Calculated properties

When the gas-phase dissociative electron attachment e⁻ + Ga(OAc) → Ga + OAc⁻ is calculated with r²SCAN-D4//ωB97X-D3(BJ) (remark: not checked against measurements), the thermochemical threshold Eth(0 K) is 1.55 eV. We ran ωB97M-V//ωB97X-D3(BJ) on the gas-phase dissociative electron attachment e⁻ + Nb(OEt)3 → Nb(OEt)2⁻ + OEt (remark: not checked against measurements; a structure keeps a stray imaginary mode) and found that its thermochemical threshold Eth(0 K) is 3.61 eV. When the gas-phase ion-pair formation e⁻ + MgCp(SMe) → Mg(SMe)⁺ + Cp⁻ + e⁻ is calculated with PBE0-D3(BJ)//ωB97X-D3(BJ) (remark: not checked against measurements), the thermochemical threshold Eth(0 K) is 8.82 eV. When the gas-phase dissociative electron attachment e⁻ + CHBrI2 → CBrI2⁻ + H is calculated with CCSD(T)//ωB97X-D3(BJ) (remark: not checked against measurements), the thermochemical threshold Eth(0 K) is 1.45 eV. We ran CCSD(T)//ωB97X-D3(BJ) on the gas-phase ion-pair formation e⁻ + SnF2(OH)2 → SnF(OH)2⁺ + F⁻ + e⁻ (remark: not checked against measurements) and found that its thermochemical threshold Eth(0 K) is 10.15 eV. When the gas-phase dissociative electron attachment e⁻ + FeCpCl(CO) → FeCl(CO)⁻ + Cp is calculated with PBE0-D3(BJ)//ωB97X-D3(BJ) (remark: not checked against measurements; a ground state's spin is unsure), the thermochemical threshold Eth(0 K) is 1.01 eV. We ran ωB97M-V//ωB97X-D3(BJ) on electron ionization of gaseous TiF4(C2H4) with neutral loss of TiF4 to leave C2H4⁺ and 2 free electrons (remark: not checked against measurements) and found that its thermochemical threshold Eth(0 K) is 10.38 eV. We ran r²SCAN-D4//ωB97X-D3(BJ) on the gas-phase DEA reaction e⁻ + GeCl → Ge⁻ + Cl (remark: not checked against measurements) and found that its thermochemical threshold Eth(0 K) is 2.73 eV. When the dissociative attachment process e + MoClI → Cl + MoI⁻ in the gas phase is calculated with B2GP-PLYP-D3(BJ)//ωB97X-D3(BJ) (remark: not checked against measurements), the thermochemical threshold Eth(0 K) is 2.53 eV. We ran ωB97M-V//ωB97X-D3(BJ) on gas-phase ion-pair production with cation rearrangement (e⁻ + CF3OCH3 → CF3⁻ + OCH3⁺ + e⁻) (parent molecule: methyl trifluoromethyl ether) (remark: not checked against measurements) and found that its thermochemical threshold Eth(0 K) is 9.80 eV. We ran ωB97M-V//ωB97X-D3(BJ) on the gas-phase dissociative electron attachment e⁻ + GaCl(NH3) → GaCl⁻ + NH3 (remark: not checked against measurements) and found that its thermochemical threshold Eth(0 K) is 0.22 eV. When the gas-phase dissociative electron attachment e⁻ + SnCl(NH2)2 → Sn(NH2)2⁻ + Cl is calculated with CCSD(T)//ωB97X-D3(BJ) (remark: not checked against measurements), the thermochemical threshold Eth(0 K) is 1.89 eV. When the gas-phase dissociative ionization e⁻ + CHBr2 → CBr2 + H⁺ + 2 e⁻ is calculated with ωB97M-V//ωB97X-D3(BJ) (remark: not checked against measurements), the thermochemical threshold Eth(0 K) is 17.18 eV. We ran ωB97M-V//ωB97X-D3(BJ) on electron-impact cracking of BO(OH) gas to B(OH)⁺ + O + 2e⁻ (remark: not checked against measurements) and found that its thermochemical threshold Eth(0 K) is 17.36 eV. We ran ωB97M-V//ωB97X-D3(BJ) on the gas-phase dissociative electron attachment e⁻ + Mg(tBu)Cl → Mg(tBu)⁻ + Cl (remark: not checked against measurements) and found that its thermochemical threshold Eth(0 K) is 3.85 eV. When dissociative electron ionisation of an isolated BF(OH)2 molecule into BF(OH)⁺, neutral OH and 2 outgoing electrons is calculated with CCSD(T)//ωB97X-D3(BJ) (remark: not checked against measurements), the thermochemical threshold Eth(0 K) is 13.98 eV.